The (010) surface of HfRuSi in Pnma (4.0 Å slab) was studied in DFT-HSE06 (remark: doubtful: it includes the strain energy of another functional's geometry), where its surface energy equals 2.7 J/m2.

Within DFT-HSE06, V_Cl^{0} in Mn2SCl2 in C2/m (30 atoms per supercell) is found to have a calculated widest gap near the Fermi level of 3.289 eV and a calculated gap between filled and empty levels of 0.000 eV.

Zn_In (site 1 of 5) in In7GaAs7Sb in Cm (1 in every 14 substituted) was studied in AM05 (remark: doubtful: it includes the strain energy of another functional's geometry), where its substitution energy equals 0.7 eV.

A neutral O interstitial in FrHO in Cmc21 (36-atom cell) was studied in MS1, where its net spin moment of the cell equals 2 μB and its largest spin moment on one atom equals 1.024 μB.

Within rSCAN, As substituting for Se (site 3 of 3) in Sb2Se3 in P21/m (1 in 24) (remark: doubtful: it includes the strain energy of another functional's geometry) is found to have a substitution energy of 1.0 eV.

FrCuAs in C2/m was studied in DFT-r2SCAN, where its shortest distance between two atoms equals 2.323 Å.

The (11-20) surface of Mg4RhAu2Ag in R-3m (9.1 Å film) was studied in optPBE-vdW, where its work function equals 4.2 eV.

The (10-10) surface of Ti2TaZn6 in P6/mmm (18.9 Å slab) was studied in HSEsol, where its calculated band gap equals 0.0 eV.

Within DFT-HSE06, Li_Ag (next to 4 Ag and 12 Au) in SrAu8Ag3 in Cm (11.1% Li doping) is found to have a density of states within about 0.4 eV of the Fermi level of 0.204 states/eV per atom.

The (10-10) surface of ruthenium monoboride (RuB) in P63/mmc (7.4 Å slab) was studied in vdW-DF-C09, where its calculated band gap equals 0.0 eV.

Within DFT-r2SCAN, CoPTe in P21/c is found to have a volume of 17 Å³/atom.

CuPt-ordered InP0.5As0.5 was studied in DFT-r2SCAN, where its lattice constant a equals 4.246 Å and its lattice constant c equals 20.82 Å.

Within WC, NbMoCr3C2 in Cm is found to have a density of states within about 0.4 eV of the Fermi level of 0.694 states/eV per atom.

Br substituting for S in HgFeC4N4S4 in I-4 (1 in 8) was studied in DFT-PBEsol, where its lattice constant a equals 11.21 Å, its lattice constant c equals 4.691 Å, its mean distance from the doped site to its nearest neighbour equals 1.792 Å and its change in volume per atom equals 1.694 %.

Hf substituting for Ca in CaRuPd2Ga4 in R-3m (1 in 4) was studied in r2SCAN+SOC, where its density of states within about 0.4 eV of the Fermi level equals 0.372 states/eV per atom.

Al_Zn in Ti4AuZnC2 in P-6m2 (1 in every 4 substituted) was studied in r2SCAN+SOC, where its density of states within about 0.4 eV of the Fermi level equals 0.611 states/eV per atom.

Within DFT-r2SCAN, Ba_La (next to 2 Ge and 1 In) in La4InGe in P21/m (1 in every 16 substituted) is found to have a density of states within about 0.4 eV of the Fermi level of 1.016 states/eV per atom.

Within DFT-r2SCAN, the (100) surface of CsLi2Sb in Pmmn (4.8 Å slab) is found to have an ionization energy of 2.7 eV.

The (11-20) surface of CoNiCu4 in P3m1 (7.5 Å slab) was studied in DFT-PBEsol, where its density of states within about 0.2 eV of the Fermi level equals 0.743 states/eV per atom, its spin polarisation near the Fermi level equals -53.99 % and its largest spin moment on one atom equals 1.863 μB.

Experiment gives ZnSe (F-43m) a refractive index of 2.41 (at 10600 nm). Within revTPSS, zinc selenide (ZnSe) in P42/mnm (remark: doubtful: the k-mesh, or the interpolation on it, may be too coarse) is found to have a reflectance at 589 nm of 22.92 %, a refractive index at 589 nm of 2.800 and an extinction coefficient at 589 nm of 0.301.

Within DFT-PBEsol, Ti4GaC2S in P-6m2 is found to have a density of states within about 0.4 eV of the Fermi level of 0.334 states/eV per atom.

Within DFT-HSE06, the (110) surface of ordered Ta0.5Nb0.5Mo in P4/mmm (9.0 Å slab) is found to have a calculated band gap of 0.0 eV.

Within DFT-PBEsol, Mg6ZnO7 in I4/mmm is found to have a bulk modulus of 165 GPa.

Within DFT-PBEsol, Sc5CuSe2S6 in R3m is found to have a hole mass (harmonic mean over directions) of 0.825 m_e and an energy of mixing from Sc5CuS8 and Sc5CuSe8 in the F-43m structure of 2.219 meV/atom.